Simulation summary

When clausthalite (PbSe) (+2% biaxial strain in the (001) plane, other dimensions held) is calculated with DFT-r2SCAN, the mean distance to the nearest neighbour is 3.085 Å, the shortest distance from Pb to its first shell of neighbours is 3.085 Å and the longest distance from Pb to its first shell of neighbours is 3.147 Å. We ran DFT-PBEsol on a sheet of VSSe (on the lattice of TiSSe) and found that its mean distance to the nearest neighbour is 2.408 Å, its height between the outermost atoms is 2.856 Å and its mean distance from the V site to its 6 nearest neighbours is 2.436 Å. We ran DFT-r2SCAN on Au₂BiGaO₄ (P3̄m1, trigonal) (on the lattice of Ag2BiGaO4) and found that its mean distance to the nearest neighbour is 2.102 Å and its mean distance from the Au site to its 2 nearest neighbours is 2.068 Å. We ran DFT-PBE on ordered Sn₀.₅Si₀.₅O₂ (Cmmm, orthorhombic) (on the lattice of TiSiO4) and found that its mean distance to the nearest neighbour is 1.805 Å and its mean distance from the Sn site to its 6 nearest neighbours is 2.004 Å. When Hf4Co7Ge6 (Im-3m) (+2.4% biaxial strain in the (110) plane, other dimensions held) is calculated with DFT-PBEsol, the mean distance to the nearest neighbour is 2.497 Å, the shortest distance from Co to its first shell of neighbours is 2.395 Å and the longest distance from Co to its first shell of neighbours is 2.540 Å. We ran DFT-PBEsol on LiHS (Ama2) (+4.5% shear strain between [001] and [010]) and found that its mean distance to the nearest neighbour is 1.721 Å, its shortest distance from S to its first shell of neighbours is 1.361 Å and its longest distance from S to its first shell of neighbours is 1.362 Å. When ordered Ga₀.₇₅Al₀.₂₅As (Amm2, orthorhombic) (+4.5% shear strain between [100] and [010]) is calculated with DFT-PBEsol, the mean distance to the nearest neighbour is 2.462 Å, the shortest distance from As to its first shell of neighbours is 2.458 Å and the longest distance from As to its first shell of neighbours is 2.466 Å. When Zr₅C₂N₃ (R3̄m, rhombohedral) (+2.4% biaxial strain in the (0001) plane, other dimensions held) is calculated with DFT-PBEsol, the mean distance to the nearest neighbour is 2.326 Å, the shortest distance from C to its first shell of neighbours is 2.327 Å and the longest distance from C to its first shell of neighbours is 2.338 Å. We ran DFT-PBEsol on CdHg₂Te₃ (Imm2, orthorhombic) (-3% biaxial strain in the (010) plane, other dimensions held) and found that its mean distance to the nearest neighbour is 2.760 Å, its shortest distance from Te to its first shell of neighbours is 2.754 Å and its longest distance from Te to its first shell of neighbours is 2.769 Å. We ran DFT-PBEsol on a 2D form of BiSb₃Se₃Te₃ (+3% uniaxial strain in its plane, at right angles to a shortest lattice vector, other dimensions held) and found that its mean distance to the nearest neighbour is 2.863 Å, its height between the outermost atoms is 7.228 Å, its shortest distance from Se to its first shell of neighbours is 2.708 Å and its longest distance from Se to its first shell of neighbours is 2.935 Å. When ZrSiO₄ (I4₁/amd, tetragonal) (+1.5% biaxial strain in the (100) plane, other dimensions held) is calculated with DFT-r2SCAN, the mean distance to the nearest neighbour is 1.721 Å, the shortest distance from O to its first shell of neighbours is 1.637 Å and the longest distance from O to its first shell of neighbours is 1.638 Å. We ran DFT-PBEsol on NaI (Fm3̄m, cubic) (+2.4% biaxial strain in the (110) plane, other dimensions held) and found that its mean distance to the nearest neighbour is 3.235 Å, its shortest distance from Na to its first shell of neighbours is 3.235 Å and its longest distance from Na to its first shell of neighbours is 3.273 Å. When a 2D form of SbBiSe₂Te is calculated with DFT-PBEsol, the mean distance to the nearest neighbour is 2.920 Å, the height between the outermost atoms is 7.001 Å, the lattice constant a is 4.138 Å and the mean distance from the Bi site to its 6 nearest neighbours is 2.955 Å. When α-Si₃N₄ (+1% biaxial strain in the (0001) plane, other dimensions held) is calculated with DFT-PBE, the mean distance to the nearest neighbour is 1.749 Å, the shortest distance from N to its first shell of neighbours is 1.742 Å and the longest distance from N to its first shell of neighbours is 1.770 Å. We ran DFT-PBEsol on ScVAlC (P6̄m2, hexagonal) (-3% uniaxial strain along [11-20], other dimensions held) and found that its mean distance to the nearest neighbour is 2.255 Å, its shortest distance from V to its first shell of neighbours is 1.999 Å and its longest distance from V to its first shell of neighbours is 2.029 Å. When TiSiC₂ (P6₃mc, hexagonal) (on the lattice of TaSiC2) is calculated with DFT-r2SCAN, the mean distance to the nearest neighbour is 1.965 Å and the mean distance from the Ti site to its 4 nearest neighbours is 2.046 Å.